{"compound": "lutetium orthoarsenate (LuAsO₄)", "space_group": "I4₁/amd, no. 141", "method": "HSE06+BSE", "reflectance at 589 nm [%]": 9.780, "refractive index at 589 nm": 1.910}
{"compound": "Sc₃As₂Se", "space_group": "P-3m1, no. 164", "system": "+0.5% [11-20] uniaxial strain", "method": "DFT (r2SCAN)", "reflectance at 589 nm [%]": 32.95, "refractive index at 589 nm": 3.099, "extinction coefficient at 589 nm": 1.298, "refractive index at 193 nm": 1.856, "extinction coefficient at 193 nm": 1.804}
{"compound": "tantalum diarsenide (TaAs₂)", "space_group": "C2/m, no. 12", "system": "shear strain of +1.5% between the [010] and [001] directions", "method": "DFT (PBEsol)", "reflectance at 589 nm [%]": 49.01, "refractive index at 589 nm": 4.839, "extinction coefficient at 589 nm": 1.966, "refractive index at 193 nm": 1.716, "extinction coefficient at 193 nm": 2.717}
{"compound": "CsAgBr₂F", "space_group": "I4/mmm, no. 139", "method": "DFT (PBEsol)", "reflectance at 589 nm [%]": 10.18, "refractive index at 589 nm": 1.247, "extinction coefficient at 589 nm": 0.710, "refractive index at 193 nm": 2.078, "extinction coefficient at 193 nm": 0.444, "lowest optical phonon at the zone centre (negative if imaginary) [cm⁻¹]": -43.02}
{"compound": "Cu₆Sn₂BiSb", "space_group": "P-6m2, no. 187", "method": "OFR2", "reflectance at 589 nm [%]": 72.82, "refractive index at 589 nm": 1.957, "refractive index at 193 nm": 0.861, "extinction coefficient at 193 nm": 2.085}
{"compound": "Ca₂InGaN₂", "space_group": "P4mm, no. 99", "method": "SG4", "reflectance at 589 nm [%]": 29.99, "refractive index at 589 nm": 2.417, "extinction coefficient at 589 nm": 1.461, "refractive index at 193 nm": 1.350, "extinction coefficient at 193 nm": 1.498}
{"compound": "HfZrTiVS₈", "space_group": "P2/m, no. 10", "method": "r2SCAN+rVV10", "reflectance at 589 nm [%]": 40.89, "refractive index at 589 nm": 3.591, "extinction coefficient at 589 nm": 1.796, "refractive index at 193 nm": 1.839, "extinction coefficient at 193 nm": 1.591}
{"compound": "In₂B₂Al₃As₇", "space_group": "R3m, no. 160", "system": "biaxially strained by -3% in the (0001) plane", "method": "DFT (r2SCAN)", "reflectance at 589 nm [%]": 31.97, "refractive index at 589 nm": 3.563, "extinction coefficient at 589 nm": 0.355, "refractive index at 193 nm": 1.453, "extinction coefficient at 193 nm": 2.784}
{"compound": "Zr₂AuIn₃", "space_group": "R-3m, no. 166", "method": "DFT (PBEsol)", "reflectance at 589 nm [%]": 48.62, "extinction coefficient at 589 nm": 2.649, "refractive index at 193 nm": 1.104, "extinction coefficient at 193 nm": 2.377}
{"compound": "HgS", "space_group": "R3m", "method": "DFT (r2SCAN)", "reflectance at 589 nm [%]": 25.71, "refractive index at 589 nm": 2.903, "extinction coefficient at 589 nm": 0.632, "refractive index at 193 nm": 2.082, "extinction coefficient at 193 nm": 1.360, "experiment": "HgS (cinnabar, P3121): refractive index 2.854 (at 589 nm)"}
{"compound": "WMoPd₄", "space_group": "P4/mmm, no. 123", "system": "shear strain of +3% between the [001] and [110] directions", "method": "DFT (r2SCAN)", "reflectance at 589 nm [%]": 62.74, "refractive index at 589 nm": 2.384, "extinction coefficient at 589 nm": 3.760, "refractive index at 193 nm": 1.073, "extinction coefficient at 193 nm": 2.419}
{"compound": "Ni₂AgCu₂In", "space_group": "P-6m2, no. 187", "method": "DFT (r2SCAN)", "reflectance at 589 nm [%]": 57.31, "refractive index at 589 nm": 2.238, "extinction coefficient at 589 nm": 3.238, "refractive index at 193 nm": 1.232, "extinction coefficient at 193 nm": 1.920}
{"compound": "NiCu₃", "space_group": "Pmm2, no. 25", "system": "using the AuCu₃ cell parameters", "method": "DFT (r2SCAN)", "reflectance at 589 nm [%]": 65.33, "refractive index at 589 nm": 2.089, "extinction coefficient at 589 nm": 3.815, "refractive index at 193 nm": 0.883, "extinction coefficient at 193 nm": 1.558}
{"compound": "Sn₄PbHgSe₆", "space_group": "C2/m, no. 12", "method": "DFT (PBEsol)", "reflectance at 589 nm [%]": 61.94, "refractive index at 589 nm": 4.733, "extinction coefficient at 589 nm": 4.108, "refractive index at 193 nm": 1.147, "extinction coefficient at 193 nm": 1.510}
{"compound": "NiPtAl₂", "space_group": "P4/mmm, no. 123", "method": "DFT (r2SCAN)", "reflectance at 589 nm [%]": 55.44, "refractive index at 589 nm": 2.617, "extinction coefficient at 589 nm": 3.227, "refractive index at 193 nm": 1.905, "extinction coefficient at 193 nm": 1.935}
{"compound": "antiperovskite Yb3AlC", "space_group": "Pm-3m", "method": "BEEF-vdW", "reflectance at 589 nm [%]": 46.17, "refractive index at 589 nm": 1.242, "extinction coefficient at 589 nm": 2.050, "refractive index at 193 nm": 0.598, "extinction coefficient at 193 nm": 1.124}
{"compound": "BaSrCo₄P₈", "space_group": "P4/mmm, no. 123", "system": "biaxially strained by +2% in the (001) plane", "method": "DFT (PBEsol)", "reflectance at 589 nm [%]": 43.47, "refractive index at 589 nm": 2.977, "extinction coefficient at 589 nm": 2.291, "refractive index at 193 nm": 2.079, "extinction coefficient at 193 nm": 1.898}
{"compound": "molybdenum(VI) sulfide (MoS₃)", "space_group": "Imma, no. 74", "method": "DFT (r2SCAN)", "reflectance at 589 nm [%]": 36.79, "refractive index at 589 nm": 1.973, "extinction coefficient at 589 nm": 1.910, "refractive index at 193 nm": 1.889, "extinction coefficient at 193 nm": 1.475}
{"compound": "Mn2FePtPd2", "space_group": "P4mm", "system": "+3% uniaxial strain along [110], other dimensions held", "method": "DFT (PBEsol)", "remark": "not the ground state", "reflectance at 589 nm [%]": 54.37, "refractive index at 589 nm": 2.814, "extinction coefficient at 589 nm": 3.181, "refractive index at 193 nm": 1.074, "extinction coefficient at 193 nm": 1.654}
{"compound": "SrRhNiBiSb", "space_group": "P4/nmm, no. 129", "method": "SG4", "reflectance at 589 nm [%]": 40.12, "refractive index at 589 nm": 2.382, "extinction coefficient at 589 nm": 2.115, "refractive index at 193 nm": 1.454, "extinction coefficient at 193 nm": 2.026}
{"compound": "Rb₂GeBr₃Cl₂I", "space_group": "Cm, no. 8", "system": "Cm-ordered, unlike-pair fraction 60%", "method": "rMGGAC", "reflectance at 589 nm [%]": 12.43, "refractive index at 589 nm": 2.083, "extinction coefficient at 589 nm": 0.101, "refractive index at 193 nm": 2.101, "extinction coefficient at 193 nm": 0.851}
{"compound": "In₃Au₂P₅", "space_group": "P4/mmm, no. 123", "system": "using the In₃Ga₂P₅ cell parameters", "method": "DFT (r2SCAN)", "reflectance at 589 nm [%]": 60.17, "refractive index at 589 nm": 2.317, "extinction coefficient at 589 nm": 3.502, "refractive index at 193 nm": 1.081, "extinction coefficient at 193 nm": 2.264}
{"compound": "Zr₃Pt₂Si₄", "space_group": "C2/m, no. 12", "method": "DFT (r2SCAN)", "reflectance at 589 nm [%]": 52.83, "refractive index at 589 nm": 3.436, "extinction coefficient at 589 nm": 3.076, "refractive index at 193 nm": 1.978, "extinction coefficient at 193 nm": 2.244}
{"compound": "K2MgCl2I2", "space_group": "I4/mmm", "method": "G0W0+BSE", "reflectance at 589 nm [%]": 8.779, "refractive index at 589 nm": 1.842}